Calculated properties

According to rVV10, MoReS4 (P-6m2) has a heat of formation of -0.66 eV per atom.